ordered Ge0.125Si0.875 [P3m1, no. 156], neutral point defect Si_i, 32-atom host supercell | GFN1-xTB (tight binding) | calculated electronic gap between occupied and empty levels 0.000 eV
zinc-blende InSb [F-43m, no. 216] | PBE+D2 | calculated electronic gap between occupied and empty levels 0.000 eV
ordered Zr0.5Ti0.5S1.5Se0.5 [P3m1, no. 156], point defect P_Se, 1/4 substitution | HSE06 | calculated electronic gap between occupied and empty levels 0.000 eV
cobalt antimonide (CoSb3) [Im-3, no. 204], point defect Ru_Co, 25% Ru-doped | PW91 | calculated electronic gap between occupied and empty levels 0.000 eV
C [R-3m, no. 166], neutral point defect C_i, 36-atom host supercell | LDA (remark: doubtful: the moment doesn't fit the electron count, so bands are partly filled on this k-mesh) | calculated electronic gap between occupied and empty levels 0.000 eV
cadmium mercury telluride (Cd2HgTe3) [I-4m2, no. 119] | PBEsol | calculated electronic gap between occupied and empty levels 0.080 eV
Ga4Al2As5N [Pm, no. 6], point defect Hg_Ga (site 2 of 4), 1/8 substitution | PBE | calculated electronic gap between occupied and empty levels 0.000 eV
cuprite-type Ag2O [Pn-3m, no. 224], point defect N_O, 1/8 substitution | vdW-DF-C09 | calculated electronic gap between occupied and empty levels 0.000 eV
indium gallium aluminum nitride (InGaAlN3) [P3m1, no. 156], point defect C_N (next to 1 Al and 3 Ga), 16.7% C-doped | r2SCAN | calculated electronic gap between occupied and empty levels 0.000 eV
hexagonal-diamond Ge, neutral point defect F_i, 48-atom host supercell | vdW-DF-cx | calculated electronic gap between occupied and empty levels 0.000 eV
hexagonal GeO2, neutral point defect V_Ge, 27-atom host supercell | HSE06@PBE | calculated electronic gap between occupied and empty levels 2.251 eV | total spin magnetic moment of the cell 4 Bohr magnetons | largest local magnetic moment (spin contribution) 0.625 Bohr magnetons
rock-salt ScN, neutral point defect V_N, 54-atom host supercell | PBEsol | calculated electronic gap between occupied and empty levels 0.000 eV
ordered In0.25Ga0.75Se0.5S0.5 [P3m1, no. 156], point defect Pb_Ga (next to 1 In and 3 Se), 1/12 substitution | HSEsol | calculated electronic gap between occupied and empty levels 0.000 eV
Li4NF [I4_1/a, no. 88], neutral point defect V_F, 24-atom host supercell | r2SCAN | calculated electronic gap between occupied and empty levels 0.466 eV
BC17, ultrathin sheet | HSE06 | calculated electronic gap between occupied and empty levels 0.000 eV
Sn2GeSi [P3m1], neutral H interstitial, under -0.75% of biaxial strain in the (0001) plane, 36-atom cell | r2SCAN | calculated electronic gap between occupied and empty levels 0.000 eV
indium gallium nitride (InGa2N3) [P3m1, no. 156], neutral point defect V_In (site 1 of 2), 36-atom host supercell | PBE (remark: doubtful: the moment doesn't fit the electron count, so bands are partly filled on this k-mesh) | calculated electronic gap between occupied and empty levels 0.000 eV
HfWO5 [Pmma] | PBEsol | calculated electronic gap between occupied and empty levels 0.125 eV
ordered K1.5Na1.5BS3 [P-1, no. 2], neutral point defect V_S (site 2 of 3), 28-atom host supercell | HSE06 | calculated electronic gap between occupied and empty levels 1.780 eV
Pb3Sn2SSe4 [R3m, no. 160], point defect P_Se (site 1 of 4), 25% P-doped | r2SCAN | calculated electronic gap between occupied and empty levels 0.000 eV
indium gallium aluminum antimonide (In2Ga3AlSb6) [P1, no. 1], point defect Te_Sb (site 5 of 6), 1/12 substitution | PBE | calculated electronic gap between occupied and empty levels 0.000 eV
ordered Rb0.5K0.5NbO3 [Amm2, no. 38], point defect N_O (site 4 of 4), 8.33% N-doped | PBE0@PBE | calculated electronic gap between occupied and empty levels 2.848 eV | total spin magnetic moment of the cell 1 Bohr magnetons | largest local magnetic moment (spin contribution) 0.246 Bohr magnetons
CuAu-ordered In0.5Al0.5As [P-4m2, no. 115], point defect Ge_Al, doped at 1 in 8, biaxially strained by +3% in the (001) plane | PBE | calculated electronic gap between occupied and empty levels 0.000 eV
YPtSb [F-43m] | PBE | calculated electronic gap between occupied and empty levels 0.090 eV